DFT results

| Formula | Symmetry | Functional | Formation energy [eV atom⁻¹] |
|---|---|---|---|
| hexagonal GaCuRhMg₃Y₃ | P-6, #174 | DFT-r2SCAN | -0.5 |
| tetragonal Bi₅Sr₈Te | I-4, #82 | r2SCAN+rVV10 | -1.3 |
| SrAuIn2 | P21/m | DFT-r2SCAN | -0.6 |
| triclinic Li₄PoO₅ | P-1, #2 | DFT-r2SCAN | -1.7 |
| monoclinic Na₃SnSiO₇B | P2₁/m, #11 | DFT-r2SCAN | -2.4 |
| trigonal AgLi₄I₅ | P3m1, #156 | r2SCAN+rVV10 | -1.1 |
| orthorhombic Zn₃Ti₂Zr₃ | Immm, #71 | DFT-r2SCAN | -0.2 |
| Rb2GdYTe4 | P-3m1 | r2SCAN+rVV10 | -1.6 |
| monoclinic Cs₂Mg(SCN)₄·2H₂O | C2/c, #15 | r2SCAN+rVV10 | -0.7 |
| orthorhombic Cu₂LaCaGe₄ | Amm2, #38 | DFT-r2SCAN | -0.6 |
| Rb2Sn2BiP | P3m1 | r2SCAN+rVV10 | -0.4 |
| rhombohedral GaNiGe | R-3m, #166 | DFT-r2SCAN | -0.3 |
| Na2Pb(CO3)2 | R-3 | DFT-r2SCAN | -1.7 |
| Y3CuAl3Ge2 | P-62m | DFT-r2SCAN | -0.7 |
| cubic SnNiMg | F-43m, #216 | DFT-r2SCAN | -0.2 |
| NaEu(SeO4)2 | P-1 | DFT-r2SCAN | -1.5 |
| orthorhombic Zn₃Co₅ | Cmmm, #65 | DFT-r2SCAN | 0.0 |
| Sr3Ce2ThBi6 | C2/m | r2SCAN+rVV10 | -1.0 |
| trigonal SnAlSbO₆ | P-31c, #163 | DFT-r2SCAN | -2.1 |
| triclinic C₃H₁₀N₁₀O | P-1, #2 | r2SCAN+rVV10 | -0.1 |
| triclinic C₁₅H₁₁MnN₁₂ | P-1, #2 | r2SCAN+rVV10 | 0.1 |
| tetragonal RuNiSc₆ | I4/mmm, #139 | DFT-r2SCAN | -0.3 |
| NaAgPbF6 | P42nm | DFT-r2SCAN | -2.1 |
| monoclinic CuSrKI₄ | P2₁/m, #11 | r2SCAN+rVV10 | -1.4 |
| cubic PuYCs₂O₆ | Fm-3m, #225 | DFT-r2SCAN | -2.6 |
| monoclinic Tc₂Sr₂Ge₂N | C2/m, #12 | DFT-r2SCAN | -0.6 |
| PrH2I | R-3m | r2SCAN+rVV10 | -1.1 |
| orthorhombic GeI₃Cl | Pmn2₁, #31 | r2SCAN+rVV10 | -0.5 |
| C17H15NNiO5S | P-1 | r2SCAN+rVV10 | -0.3 |
| rhombohedral SrTl₂GeI₆ | R3, #146 | r2SCAN+rVV10 | -0.9 |
| tetragonal Zn₂Ni₃Ti | P4/mmm, #123 | DFT-r2SCAN | -0.3 |
| Au2TlP | I-42d | r2SCAN+rVV10 | 0.0 |